{"formula": "hydroxylated hexagonal La2O3(0001), with 10.0 OH per nm²", "case": "surface O atom (bonded to O and 3 La; 2.7 Å below the adsorbate-free surface's top heavy atom) beside reacted F2 (split into 2 × F (on La)), coverage 0.83 per nm²", "xc": "r²SCAN ΔSCF on r²SCAN+rVV10 geometries", "remark": "its lab check passed, but had no case like this; one of several forms of this termination; the surface is metastable, as it has a lower form; the substrate's O line converged slowly; other products may be lower", "initial-state contribution to the O 1s core-level shift relative to the substrate peak [eV]": 2.47}
{"formula": "*CH3CH(CH3)OH → *CH3CH(CH3)O + *H on PF3*-precovered Rh(111), 3.0 PF3* nm⁻²", "case": "supercell area of 1.01 nm²", "xc": "rev-vdW-DF2", "remark": "this method missed its lab check on clean surfaces' barriers; any barrier to entering the layer is left out", "transition-state energy referenced to the vapour-phase reactant [eV]": -0.12}
{"formula": "cubic boron nitride", "case": "pair made of B-site Mg and B-site Mg, ground-state configuration in each charge state", "xc": "HSE06", "remark": "not checked against measurements", "algebraically smallest eigenvalue of Pij, the elastic dipole tensor, in the -1 charge state with EF at the valence-band edge (positive if the crystal expands) [eV]": 36.9, "intermediate principal double-force moment of the defect (elastic dipole, positive = expansive), charge -1, Fermi level at the top of the valence band [eV]": 57.0, "P_max(q = -1, EF = E_VBM), largest eigenvalue of the elastic dipole tensor (positive = expansion) [eV]": 58.5}
{"formula": "LaF3(0001)", "case": "ligand transfer F* + AlCl(CH3)2 → CH3* + AlFCl(CH3), which hands CH3 to a top La atom (originally bonded to 9 F; already with 2 CH3 in place of as many F), 1.33 nm² cell", "xc": "r²SCAN+rVV10", "r(C-La) at the TS, bond formed [Å]": 2.83, "r(Al-F) at the TS, bond formed [Å]": 1.78, "aluminum-carbon distance in the transition-state geometry, for the bond that breaks [Å]": 2.59, "lower limit of the imaginary vibrational frequency at the transition state [cm⁻¹]": 327}
{"formula": "orthorhombic SBT", "sg": "Cmc21", "case": "Sr-site Li, atoms exchanged with reservoirs of the pure elements", "xc": "r²SCAN with HSE06 band edges", "remark": "not checked against measurements", "defect formation energy with EF halfway between the VBM and CBM [eV]": 3.97, "defect charge state q (EF at midgap) [e]": -1}
{"formula": "zinc-blende GaSb", "sg": "F-43m", "case": "N on Sb's site, neutral", "xc": "PBEsol (partly with r²SCAN force constants) + T-matrix and Boltzmann transport", "remark": "the same calculation in r2SCAN missed its lab check; the host's gap nearly or wholly closes in this functional; sensitive to a small gap between the defect's levels", "lattice thermal conductivity (LTC) with 1 × 10^17 defects/cm^3 at T = 300 K [W m-1 K-1]": 29.9, "kL (300 K, defect conc. 1e18 cm⁻³) [W m-1 K-1]": 29.7, "kL (300 K, defect conc. 1e19 cm⁻³) [W m-1 K-1]": 27.6, "lattice thermal conductivity (LTC) with 1 × 10^20 defects/cm^3 at T = 300 K [W m-1 K-1]": 18.8, "phonon thermal conductivity at 300 K and a defect density of 1 × 10²¹ cm⁻³ [W m-1 K-1]": 8.41}
{"formula": "bare wz-ZnO(10-10)", "case": "ligand transfer O* + PF5 → O-PF4* + F*, which hands F to a top Zn atom (originally bonded to 3 O), 1.34 nm² supercell", "xc": "transition-state theory on RPBE//r²SCAN+rVV10", "remark": "not checked against measurements", "common logarithm of the elementary-step rate constant in s⁻¹ at 150 °C, referenced to the adsorbed state": 9.9, "common logarithm of the elementary-step rate constant in s⁻¹ at 250 °C, referenced to the adsorbed state": 10.5, "common logarithm of the elementary-step rate constant in s⁻¹ at 350 °C, referenced to the adsorbed state": 10.9}
{"formula": "surface obtained by adsorbing 9.9 HBr per nm² on bare a-Al2O3", "case": "removal of one surface atom as H2O(g), 1.11 nm² supercell", "xc": "RPBE//r²SCAN+rVV10", "remark": "not checked against measurements; a rebuilt layer, which a real surface needn't reach; an upper bound; one patch of a glass that a learned potential made", "removal energy of the most easily removed site found, with surface species providing any ligands [eV]": 1.59}
{"formula": "α-cristobalite SiO2(101) with 4.9 single silanols per nm²", "case": "O atom (in C3H9O4Si; bonded to O and C) of the adsorbed product of the step O-SiHMe(OEt)* + O3 → O-SiH(OEt)(OOOMe)* (earlier: SiHMe(OEt)2 binds at O-H and loses OEt as EtOH), coverage 0.61 per nm²", "xc": "HSE06 ΔSCF on r²SCAN+rVV10 geometries", "remark": "not checked against measurements; the product may have lower forms; less sure, as electrons probably drifted into a level that the hole pulls down", "O 1s core-electron binding energy shift (ΔCEBE) relative to O bound to O in an isolated O3 molecule [eV]": -2.03}
{"formula": "B3 aluminum antimonide", "case": "Al-site Na, net charge -2 per defect, number density 1 x 10^20/cm^3, scattering by free charge carriers excluded", "xc": "PBEsol (partly with r²SCAN force constants) + T-matrix and Boltzmann transport", "remark": "the same calculation in r2SCAN missed its lab check on dopants that give free carriers; the defect's scattering is probably a little low; rough, as an atom is too loosely held to be harmonic", "average phonon-defect scattering rate at 0.5 THz [ns⁻¹]": 1.2, "average phonon-defect scattering rate at 1 THz [ns⁻¹]": 51, "average phonon-defect scattering rate at 1.5 THz [ns⁻¹]": 110, "average phonon-defect scattering rate at 2 THz [ns⁻¹]": 77, "average phonon-defect scattering rate at 3 THz [ns⁻¹]": 83}
{"formula": "CaMgSi2O6 in non-crystalline form", "case": "reaction Mg-O + NH3 → Mg-NH2 + H-O of one molecule with one Mg-O bond, typical site, 1.96 Å Mg–O bond between the attacked Mg (bonded to 4 O) and the leaving O (bonded to 1 Si, 1 Mg and 1 Ca, at 104° and 127° to the bond)", "xc": "rev-vdW-DF2 on r²SCAN+rVV10 geometries", "remark": "barely checked against measurements; a learned potential made the glass; other bonds change too; probably about 0.2 eV too low, to judge by coupled cluster on molecules; the search is unsure in glasses with a metal; includes the molecule's move from another atom, where it may react more easily; the attacked bond doesn't fully break", "activation energy relative to the molecule's lowest-energy state next to the bond [eV]": 1.66}
{"formula": "thermal ALD of Cu on Cu(111) using Cu(hfac)(cod) followed by CH3CH2OH", "case": "doses: 10 Pa for 2 s then 100 Pa for 10 s, with 5 s purges, cod: 1,5-cyclooctadiene, hfac: hexafluoroacetylacetonate", "xc": "a mean-field microkinetic model on rev-vdW-DF2 (worse than guessing on published processes)", "remark": "this model missed its lab check; the precursor already loosens a ligand as it lands; the model has no sink for the precursor's carbon, so any that stays limits growth; no sign that the precursor is stable; the precursor may go on decomposing, so the real window may end far lower", "upper temperature limit of the ALD window (scanned from 50 to 400 °C) [°C]": 100}
{"formula": "4H-SiC(0001), with one OH on each top Si atom", "case": "ordered monolayer of the silanetriol C11H24O3Si (O-H* + R-Si(OH)3 → O-Si(OH)2R* + H2O, R = undec-10-enyl), 4.88 molecules per nm², 2 per cell", "xc": "optB88-vdW on rev-vdW-DF2 geometries", "remark": "not checked against measurements; on the hexagonally stacked one of this polytype's two terraces; the silanes aren't cross-linked", "SAM formation energy per molecule vs the unfunctionalized surface and gas-phase precursor (negative if exothermic) [eV]": -1.10}
{"formula": "antimony-doped α-Ga2O3 (R-3c), 3.12% Ga-site substitution, 1.3×10²¹ cm⁻³", "case": "periodically repeated neutral dopants, lattice constants fixed at the undoped r2SCAN values, no SOC", "xc": "LAK on r²SCAN geometries", "remark": "not checked against measurements", "CB velocity ratio (doped/undoped, corrected for zone folding, at the EF expected for 1 e⁻ per dopant)": 0.94, "conduction-band spectral weight after unfolding, at the energy one electron per impurity atom would reach [%]": 86, "antimony admixture in the conduction band at the level reached if each dopant gave one electron [%]": 2.4, "contribution of the replaced host atom to the conduction band before doping, at the Fermi level for one electron per dopant [%]": 1.7}
{"formula": "zinc blende gallium(III) arsenide", "case": "pair made of an interstitial H atom and As-site Se, charge +1, spin 1/2, about C3v symmetry, nucleus: Ga with 4 As at 2.44 to 2.45 Å, 5.86 Å from the atom with the most spin, mean of 3 alike", "xc": "PBEsol on HSE06 geometries", "remark": "this charge is never the stable one", "net unpaired spin inside the atomic Voronoi polyhedron [electrons]": 0.008}
{"formula": "a-InGaZnO (In:Ga:Zn = 1:1:4)", "case": "Zn atom (bonded to 4 O and 1 H; to 5 O without the defect; 1.90 Å from the defect) at an O vacancy holding one H (charge +1; as H on metal; the missing O was bonded to 2 In and 2 Zn; nearest metals In at 1.9 Å, Zn at 2.0 Å, Zn at 2.2 Å, In at 3.0 Å and Ga at 3.0 Å)", "xc": "r²SCAN", "remark": "such values missed their lab check; a learned potential made the glass", "⁶⁷Zn quadrupolar coupling constant C_Q [MHz]": 6.4, "quadrupolar asymmetry parameter ηQ": 0.70}